First-principles data

* As4 Fe1 Ir1 (space group P2/m, monoclinic): r²SCAN with spin–orbit coupling Fe orbital magnetic moment (spin quantization axis along [1 0 0.61]) 0.050 μ_B, Ir orbital magnetic moment (spin quantization axis along [1 0 0.61]) 0.020 μ_B, Fe orbital moment for magnetization along the b axis 0.019 μ_B
* Ca1 Co2 Si1 (space group R3̄m, rhombohedral): r²SCAN with spin–orbit coupling orbital moment μL of Si for spins parallel to the c axis 0.003 μ_B, Si orbital moment for magnetization along the a axis 0.000 μ_B
* Cd1 Mn1 Te3 Zn1 (space group Imm2, orthorhombic): r²SCAN with spin–orbit coupling Mn orbital magnetic moment (spin quantization axis along [−0.23 1 0]) 0.027 μ_B, Mn orbital magnetic moment (spin quantization axis along [1 0.22 0]) 0.026 μ_B
* Mg1 Mn1 Pd2 (space group I4/mmm, tetragonal): r²SCAN with spin–orbit coupling orbital moment μL of Mn for spins parallel to the c axis 0.011 μ_B, Mn orbital moment for magnetization along the a axis 0.010 μ_B
* Cr8Mn (space group I4/mmm): r²SCAN with spin–orbit coupling orbital moment μL of Mn for spins parallel to the c axis 0.007 μ_B, Mn orbital moment for magnetization along the a axis 0.007 μ_B
* Al1 Co2 Sc1 Zr1 (space group Imm2, orthorhombic): r²SCAN with spin–orbit coupling Sc orbital magnetic moment (spin quantization axis along [0 0.32 1]) -0.003 μ_B, Zr orbital magnetic moment (spin quantization axis along [0 0.32 1]) -0.002 μ_B, Co orbital magnetic moment (spin quantization axis along [0 0.32 1]) 0.045 μ_B, Sc orbital magnetic moment (spin quantization axis along [0 1 −0.15]) -0.002 μ_B, Zr orbital magnetic moment (spin quantization axis along [0 1 −0.15]) -0.001 μ_B, Co orbital magnetic moment (spin quantization axis along [0 1 −0.15]) 0.039 μ_B
* Ge1 K2 Mn1 Te4 (space group I4̄2m, tetragonal): r²SCAN with spin–orbit coupling orbital moment μL of Mn for spins parallel to the c axis 0.023 μ_B, Mn orbital moment for magnetization along the a axis 0.027 μ_B
* Fe3 Hf1 Ti2 (space group P4/mmm, tetragonal): r²SCAN with spin–orbit coupling orbital moment μL of Ti for spins parallel to the c axis -0.008 μ_B, Ti orbital moment for magnetization along [110] -0.008 μ_B
* B4 Cr1 Ti1 (space group Immm, orthorhombic): r²SCAN with spin–orbit coupling Ti orbital moment for magnetization along the a axis -0.009 μ_B, Cr orbital moment for magnetization along the a axis -0.013 μ_B, orbital moment μL of Cr for spins parallel to the c axis -0.008 μ_B
* Cr2 Ga4 Hf1 (space group I4/mmm, tetragonal): r²SCAN with spin–orbit coupling orbital moment μL of Cr for spins parallel to the c axis 0.005 μ_B
* Co1 Ir1 Ta1 Zn1 (space group F4̄3m, cubic): r²SCAN with spin–orbit coupling Ir orbital moment for magnetization along the b axis 0.031 μ_B, Ir orbital moment for magnetization along the a axis 0.012 μ_B
* ScMn4Si2 (space group P42/mnm): r²SCAN with spin–orbit coupling orbital moment μL of Mn for spins parallel to the c axis 0.014 μ_B, Mn orbital moment for magnetization along the a axis 0.011 μ_B
* Cl5 Cs3 Mn1 (space group I4/mcm, tetragonal): r²SCAN with spin–orbit coupling orbital moment μL of Mn for spins parallel to the c axis 0.005 μ_B, Mn orbital moment for magnetization along the a axis 0.005 μ_B
* F5 Li2 Mn1 (space group C2/c, monoclinic): r²SCAN with spin–orbit coupling Mn orbital magnetic moment (spin quantization axis along [0 1 −0.01]) -0.007 μ_B
* ordered CrSn₀.₅Ge₀.₅O₄ (space group C2/m, monoclinic): r²SCAN with spin–orbit coupling Cr orbital moment for magnetization along the b axis -0.037 μ_B
* Fe3 Pd2 Rh1 (space group Cmmm, orthorhombic): r²SCAN with spin–orbit coupling orbital moment μL of Rh for spins parallel to the c axis 0.059 μ_B, orbital moment μL of Pd for spins parallel to the c axis 0.033 μ_B, Rh orbital moment for magnetization along the b axis 0.056 μ_B, Pd orbital moment for magnetization along the b axis 0.035 μ_B
* As1 Cu1 Mn1 S4 (space group Imma, orthorhombic): r²SCAN with spin–orbit coupling Mn orbital moment for magnetization along the b axis 0.003 μ_B, orbital moment μL of Mn for spins parallel to the c axis 0.003 μ_B
* Fe2 Ga3 La1 (space group Cmcm, orthorhombic): r²SCAN with spin–orbit coupling Fe orbital moment for magnetization along the a axis 0.058 μ_B
* Al1 Ni2 Pd8 (space group C2/m, monoclinic): r²SCAN with spin–orbit coupling Ni orbital magnetic moment (spin quantization axis along [0.11 0 1]) 0.083 μ_B
* Ga3 Ni12 Pt1 (space group P4/mmm, tetragonal): r²SCAN with spin–orbit coupling orbital moment μL of Pt for spins parallel to the c axis 0.119 μ_B, Pt orbital moment for magnetization along [110] 0.154 μ_B
* Co2 Cu1 Ir1 Sc4 (space group R3̄m, rhombohedral): r²SCAN with spin–orbit coupling Co orbital magnetic moment (spin quantization axis along [0.50 1 0.19]) 0.055 μ_B
* SrRuTaO6 (space group P312): r²SCAN with spin–orbit coupling orbital moment μL of Ru for spins parallel to the c axis -0.017 μ_B, Ru orbital moment for magnetization along the a axis -0.018 μ_B
* gamagarite (Ba₂FeV₂O₈(OH)): r²SCAN with spin–orbit coupling Fe orbital magnetic moment (spin quantization axis along [−0.32 0 1]) 0.015 μ_B, Fe orbital moment for magnetization along the b axis 0.015 μ_B
* Bi1 O4 Ru1 (space group C2/c, monoclinic): r²SCAN with spin–orbit coupling Ru orbital magnetic moment (spin quantization axis along [1 0 0.87]) -0.013 μ_B, Ru orbital magnetic moment (spin quantization axis along [−0.07 0 1]) -0.017 μ_B